At the LDA level, tetragonal (P42/nmc) HfO2 with Si on 3.12% of the cation sites and Sn on 3.12% of the cation sites (stress-free, one quasi-random Hf30SiSnO64 cell) (remark: not checked against measurements; the tetragonal cell is distorted, and is tetragonal only on average) shows a smallest pseudocubic lattice constant of 5.002 angstrom, a median of the three pseudocubic lattice parameters of 5.019 angstrom and a long-axis lattice parameter of the pseudocubic cell of 5.128 angstrom. At the r2SCAN level, antipolar o-ZrO₂ (Pbca) with 12.5% Fe cation substitution compensated by 3.12% vacancies on the O sublattice (no applied stress, one SQS realization with cell contents Zr₂₈Fe₄O₆₂) (remark: not checked against measurements) shows a smallest pseudocubic lattice constant of 5.033 angstrom, a median of the three pseudocubic lattice parameters of 5.085 angstrom and a long-axis lattice parameter of the pseudocubic cell of 5.233 angstrom. At the HSE06 level, cation–anion co-doped tetragonal HfO₂ (P42/nmc) with Ta on 6.25% of cation sites and N on 3.12% of anion sites (no applied stress, one SQS realization with cell contents Hf₃₀Ta₂O₆₂N₂) (remark: not checked against measurements; the tetragonal cell is distorted, and is tetragonal only on average) shows a smallest pseudocubic lattice constant of 5.066 angstrom, a median of the three pseudocubic lattice parameters of 5.095 angstrom and a long-axis lattice parameter of the pseudocubic cell of 5.236 angstrom. At the r2SCAN+rVV10 level, antipolar orthorhombic Pbca ZrO₂ with a titanium cation fraction of 6.25% (polar-phase (111) in-plane lattice, ε∥ = -2%, this phase in its lowest-energy epitaxial orientation, single quasirandom Zr₃₀Ti₂O₆₄ supercell) (remark: not checked against measurements) shows a smallest pseudocubic lattice constant of 4.982 angstrom, a median of the three pseudocubic lattice parameters of 5.035 angstrom and a long-axis lattice parameter of the pseudocubic cell of 5.210 angstrom. According to r2SCAN+rVV10, tetragonal (P42/nmc) ZrO2 with Nd on 18.8% of the cation sites and compensating vacancies on 4.69% of the O sites (stress-free, one quasi-random Zr26Nd6O61 cell) (remark: not checked against measurements; the tetragonal cell is distorted, and is tetragonal only on average; nearer to cubic than to tetragonal) has a smallest pseudocubic lattice constant of 5.180 angstrom, a median of the three pseudocubic lattice parameters of 5.188 angstrom and a long-axis lattice parameter of the pseudocubic cell of 5.199 angstrom. At the LDA level, cation–anion co-doped tetragonal ZrO₂ (P42/nmc) with Nb on 3.12% of cation sites and N on 1.56% of anion sites (no applied stress, one SQS realization with cell contents Zr₃₁NbO₆₃N) (remark: not checked against measurements) shows a smallest pseudocubic lattice constant of 5.031 angstrom, a median of the three pseudocubic lattice parameters of 5.031 angstrom and a long-axis lattice parameter of the pseudocubic cell of 5.110 angstrom. According to r2SCAN, m-phase ZrO₂ (P21/c) containing barium at 6.25% and tungsten at 6.25% of all cations (no applied stress, one SQS realization with cell contents Zr₂₈Ba₂W₂O₆₄) (remark: not checked against measurements) has a smallest pseudocubic lattice constant of 5.201 angstrom, a median of the three pseudocubic lattice parameters of 5.225 angstrom and a long-axis lattice parameter of the pseudocubic cell of 5.454 angstrom. According to r2SCAN, antipolar orthorhombic Pbca HfO₂ with 1.56% uncompensated O vacancies on the O sites (unstrained Hf₃₂O₆₃ supercell) (remark: not checked against measurements) has a smallest pseudocubic lattice constant of 5.005 angstrom, a median of the three pseudocubic lattice parameters of 5.054 angstrom and a long-axis lattice parameter of the pseudocubic cell of 5.229 angstrom. According to r2SCAN+rVV10, the P42/nmc tetragonal modification of ZrO₂ (on a (101) polar-phase template at 0% epitaxial strain, each phase in its own minimum-energy orientation) (remark: not checked against measurements) has a smallest pseudocubic lattice constant of 5.061 angstrom, a median of the three pseudocubic lattice parameters of 5.090 angstrom and a long-axis lattice parameter of the pseudocubic cell of 5.212 angstrom. At the r2SCAN+rVV10 level, tetragonal (P42/nmc) ZrO2 with Be on 3.12% of the cation sites and compensating vacancies on 1.56% of the O sites (clamped to the polar phase's (111) plane at +2% biaxial strain, in its own lowest orientation, one quasi-random Zr31BeO63 cell) (remark: not checked against measurements; the tetragonal cell is distorted, and is tetragonal only on average) shows a smallest pseudocubic lattice constant of 5.110 angstrom, a median of the three pseudocubic lattice parameters of 5.112 angstrom and a long-axis lattice parameter of the pseudocubic cell of 5.234 angstrom. According to r2SCAN, Hf₀.₅Zr₀.₅O₂ with the monoclinic P21/c structure, Nd acceptors on 12.5% of the cation sublattice, O-site vacancies (3.12%) providing charge compensation (no applied stress, one SQS realization with cell contents Hf₁₄Zr₁₄Nd₄O₆₂) (remark: not checked against measurements) has a smallest pseudocubic lattice constant of 5.198 angstrom, a median of the three pseudocubic lattice parameters of 5.250 angstrom and a long-axis lattice parameter of the pseudocubic cell of 5.354 angstrom. According to r2SCAN, tetragonal P42/nmc ZrO₂ with Te substituting 3.12% of the cations (no applied stress, one SQS realization with cell contents Zr₃₁TeO₆₄) (remark: not checked against measurements) has a smallest pseudocubic lattice constant of 5.105 angstrom, a median of the three pseudocubic lattice parameters of 5.105 angstrom and a long-axis lattice parameter of the pseudocubic cell of 5.241 angstrom. At the PBEsol level, tetragonal (P42/nmc) ZrO2 with Dy on 12.5% of the cation sites and compensating vacancies on 3.12% of the O sites (stress-free, one quasi-random Zr28Dy4O62 cell) (remark: not checked against measurements) shows a smallest pseudocubic lattice constant of 5.115 angstrom, a median of the three pseudocubic lattice parameters of 5.116 angstrom and a long-axis lattice parameter of the pseudocubic cell of 5.143 angstrom. According to LDA, polar orthorhombic Hf₀.₅Zr₀.₅O₂ (space group 29) with cation-site La at 6.25% and compensating O vacancies on 1.56% of the O sublattice (polar-phase (111) in-plane lattice, ε∥ = +3%, this phase in its lowest-energy epitaxial orientation, single quasirandom Hf₁₅Zr₁₅La₂O₆₃ supercell) (remark: not checked against measurements) has a smallest pseudocubic lattice constant of 5.088 angstrom, a median of the three pseudocubic lattice parameters of 5.104 angstrom and a long-axis lattice parameter of the pseudocubic cell of 5.281 angstrom. According to PBEsol, t-Hf₀.₅Zr₀.₅O₂ (space group P42/nmc) with 3.12% Ge on cation sites and 3.12% uncompensated V_O per O site (no applied stress, one SQS realization with cell contents Zr₁₆Hf₁₅GeO₆₂) (remark: not checked against measurements) has a smallest pseudocubic lattice constant of 5.057 angstrom, a median of the three pseudocubic lattice parameters of 5.060 angstrom and a long-axis lattice parameter of the pseudocubic cell of 5.171 angstrom. At the r2SCAN level, monoclinic (P21/c) Hf0.75Zr0.25O2 with Ba on 3.12% of the cation sites and compensating vacancies on 1.56% of the O sites (stress-free, one quasi-random Hf23Zr8BaO63 cell) (remark: not checked against measurements) shows a smallest pseudocubic lattice constant of 5.125 angstrom, a median of the three pseudocubic lattice parameters of 5.222 angstrom and a long-axis lattice parameter of the pseudocubic cell of 5.308 angstrom. According to r2SCAN, tetragonal (P42/nmc) Hf0.25Zr0.75O2 with Ce on 6.25% of the cation sites (stress-free, one quasi-random Zr23Hf7Ce2O64 cell) has a smallest pseudocubic lattice constant of 5.106 angstrom, a median of the three pseudocubic lattice parameters of 5.109 angstrom and a long-axis lattice parameter of the pseudocubic cell of 5.238 angstrom. According to LDA, Gd-doped tetragonal (P42/nmc) Hf₀.₅Zr₀.₅O₂ with Gd on 6.25% of cation sites and compensating vacancies on 1.56% of O sites (polar-phase (001) in-plane lattice, ε∥ = +3%, this phase in its lowest-energy epitaxial orientation, single quasirandom Hf₁₅Zr₁₅Gd₂O₆₃ supercell) (remark: not checked against measurements; the tetragonal cell is distorted, and is tetragonal only on average) has a smallest pseudocubic lattice constant of 4.967 angstrom, a median of the three pseudocubic lattice parameters of 5.166 angstrom and a long-axis lattice parameter of the pseudocubic cell of 5.369 angstrom. At the LDA level, antipolar o-ZrO₂ (Pbca) with 6.25% Y cation substitution compensated by 1.56% vacancies on the O sublattice (no applied stress, one SQS realization with cell contents Zr₃₀Y₂O₆₃) shows a smallest pseudocubic lattice constant of 5.003 angstrom, a median of the three pseudocubic lattice parameters of 5.059 angstrom and a long-axis lattice parameter of the pseudocubic cell of 5.220 angstrom. At the LDA level, tetragonal (P42/nmc) ZrO2 with Al on 6.25% of the cation sites and compensating vacancies on 1.56% of the O sites (clamped to the polar phase's (111) plane at -2% biaxial strain, in its own lowest orientation, one quasi-random Zr30Al2O63 cell) (remark: not checked against measurements) shows a smallest pseudocubic lattice constant of 5.004 angstrom, a median of the three pseudocubic lattice parameters of 5.012 angstrom and a long-axis lattice parameter of the pseudocubic cell of 5.123 angstrom. At the r2SCAN+rVV10 level, antipolar o-ZrO₂ (Pbca) with 6.25% Gd cation substitution compensated by 1.56% vacancies on the O sublattice (polar-phase (001) in-plane lattice, ε∥ = -3%, this phase in its lowest-energy epitaxial orientation, single quasirandom Zr₃₀Gd₂O₆₃ supercell) (remark: not checked against measurements) shows a smallest pseudocubic lattice constant of 4.935 angstrom, a median of the three pseudocubic lattice parameters of 5.118 angstrom and a long-axis lattice parameter of the pseudocubic cell of 5.327 angstrom. According to r2SCAN+rVV10, P21/c ZrO₂ with 6.25% of the cations replaced by Ge (polar-phase (001) in-plane lattice, ε∥ = +2%, this phase in its lowest-energy epitaxial orientation, single quasirandom Zr₃₀Ge₂O₆₄ supercell) (remark: not checked against measurements) has a smallest pseudocubic lattice constant of 5.116 angstrom, a median of the three pseudocubic lattice parameters of 5.143 angstrom and a long-axis lattice parameter of the pseudocubic cell of 5.402 angstrom. At the r2SCAN level, antipolar orthorhombic (Pbca) ZrO2 with Mo on 6.25% of the cation sites and compensating vacancies on 3.12% of the cation sites (stress-free, one quasi-random Zr29Mo2O64 cell) (remark: not checked against measurements) shows a smallest pseudocubic lattice constant of 5.025 angstrom, a median of the three pseudocubic lattice parameters of 5.090 angstrom and a long-axis lattice parameter of the pseudocubic cell of 5.256 angstrom. According to HSE06, monoclinic (P21/c) HfO2 with Mg on 3.12% of the cation sites and compensating vacancies on 1.56% of the O sites (stress-free, one quasi-random Hf31MgO63 cell) (remark: not checked against measurements) has a smallest pseudocubic lattice constant of 5.130 angstrom, a median of the three pseudocubic lattice parameters of 5.168 angstrom and a long-axis lattice parameter of the pseudocubic cell of 5.298 angstrom. At the PBEsol level, (Lu, Ta)-codoped t-HfO₂ (P42/nmc) with dopants on 6.25% and 6.25% of cation sites, respectively (no applied stress, one SQS realization with cell contents Hf₂₈Lu₂Ta₂O₆₄) (remark: not checked against measurements; the tetragonal cell is distorted, and is tetragonal only on average) shows a smallest pseudocubic lattice constant of 5.059 angstrom, a median of the three pseudocubic lattice parameters of 5.064 angstrom and a long-axis lattice parameter of the pseudocubic cell of 5.175 angstrom. According to r2SCAN, La/Ta-codoped Hf₀.₅Zr₀.₅O₂ in the antipolar Pbca phase, 12.5 cation% La and 12.5 cation% Ta (no applied stress, one SQS realization with cell contents Hf₁₂Zr₁₂La₄Ta₄O₆₄) (remark: not checked against measurements) has a smallest pseudocubic lattice constant of 5.095 angstrom, a median of the three pseudocubic lattice parameters of 5.150 angstrom and a long-axis lattice parameter of the pseudocubic cell of 5.288 angstrom. At the r2SCAN level, Y-doped tetragonal (P42/nmc) Hf₀.₅Zr₀.₅O₂ with Y on 6.25% of cation sites and compensating vacancies on 1.56% of O sites (polar-phase (111) in-plane lattice, ε∥ = +1%, this phase in its lowest-energy epitaxial orientation, single quasirandom Hf₁₅Zr₁₅Y₂O₆₃ supercell) (remark: not checked against measurements; the tetragonal cell is distorted, and is tetragonal only on average) shows a smallest pseudocubic lattice constant of 5.103 angstrom, a median of the three pseudocubic lattice parameters of 5.119 angstrom and a long-axis lattice parameter of the pseudocubic cell of 5.221 angstrom. According to HSE06, monoclinic (P21/c) HfO₂ with La on 3.12% of cation sites and F on 1.56% of anion sites (no applied stress, one SQS realization with cell contents Hf₃₁LaO₆₃F) (remark: not checked against measurements) has a smallest pseudocubic lattice constant of 5.153 angstrom, a median of the three pseudocubic lattice parameters of 5.190 angstrom and a long-axis lattice parameter of the pseudocubic cell of 5.322 angstrom. At the r2SCAN level, monoclinic (P21/c) Hf0.5Zr0.5O2 with Ba on 3.12% of the cation sites and compensating vacancies on 1.56% of the O sites (clamped to the polar phase's (001) plane at -2% biaxial strain, in its own lowest orientation, one quasi-random Zr16Hf15BaO63 cell) (remark: not checked against measurements) shows a smallest pseudocubic lattice constant of 4.953 angstrom, a median of the three pseudocubic lattice parameters of 5.183 angstrom and a long-axis lattice parameter of the pseudocubic cell of 5.385 angstrom. At the PBEsol level, polar orthorhombic Hf₀.₅Zr₀.₅O₂ (space group 29) with cation-site Al at 6.25% and compensating O vacancies on 1.56% of the O sublattice (polar-phase (001) in-plane lattice, ε∥ = -2%, this phase in its lowest-energy epitaxial orientation, single quasirandom Hf₁₅Zr₁₅Al₂O₆₃ supercell) (remark: not checked against measurements) shows a smallest pseudocubic lattice constant of 4.914 angstrom, a median of the three pseudocubic lattice parameters of 5.126 angstrom and a long-axis lattice parameter of the pseudocubic cell of 5.248 angstrom. According to r2SCAN+rVV10, Be-doped tetragonal (P42/nmc) Hf₀.₅Zr₀.₅O₂ with Be on 3.12% of cation sites and compensating vacancies on 1.56% of O sites (polar-phase (001) in-plane lattice, ε∥ = +2%, this phase in its lowest-energy epitaxial orientation, single quasirandom Zr₁₆Hf₁₅BeO₆₃ supercell) (remark: not checked against measurements; the tetragonal cell is distorted, and is tetragonal only on average) has a smallest pseudocubic lattice constant of 5.027 angstrom, a median of the three pseudocubic lattice parameters of 5.139 angstrom and a long-axis lattice parameter of the pseudocubic cell of 5.349 angstrom. According to r2SCAN+rVV10, monoclinic (P21/c) Hf0.5Zr0.5O2 with uncompensated vacancies on 1.56% of the O sites (clamped to the polar phase's (001) plane at 0% biaxial strain, in its own lowest orientation, one quasi-random Hf16Zr16O63 cell) (remark: not checked against measurements) has a smallest pseudocubic lattice constant of 5.040 angstrom, a median of the three pseudocubic lattice parameters of 5.247 angstrom and a long-axis lattice parameter of the pseudocubic cell of 5.249 angstrom.